Simulation summary

the Bethe-Salpeter equation (on r2SCAN's bands, from G0W0's gap) run on RbYO2 [R-3m] finished: calculated E_opt (lowest bright exciton, QP gap from G0W0) = 5.55 eV
r2SCAN+D4 run on AgI [P63/mmc] finished: formation energy per atom = -0.24 eV/atom; vs experiment: AgI (hexagonal, P63mc): formation enthalpy -14.9 kcal/mol
r2SCAN+rVV10 run on SbTeI [C2/m] finished: static relative permittivity = 43.1
r2SCAN run on 6H-BaTiO3 finished: ρ_calc = 5.86 g/cc, formation energy with respect to competing phases = 8 meV per atom, E_coh per atom = 6.45 eV/atom; vs experiment: density 5.8 g/cm³ (hexagonal)